DFT results

hybrid DFT (HSE06) gives La5Si2O12 (C2/m) a formation enthalpy of -3.1 eV per atom. DFT-PBEsol gives CoFe7B4 (Amm2) a calculated density of 7.954 g/cm^3, an average nearest-neighbour interatomic distance of 2.102 angstrom, an a of 7.026 angstrom, a b-axis lattice constant of 4.153 angstrom, a unit-cell parameter c of 7.056 angstrom and a mean distance between the iron site and the 15 closest atoms of 2.450 angstrom. DFT (r2SCAN) predicts that Ta3V2Al6 (Cmmm) has a D(E) averaged from about 0.4 eV below to about 0.4 eV above EF of 0.584 states/eV per atom. DFT (r2SCAN) predicts that MnZnCd2In3 (C2/m) has a spin polarization ratio near the Fermi energy of -10.37 % and a highest spin moment of any atom of 4.111 Bohr magnetons.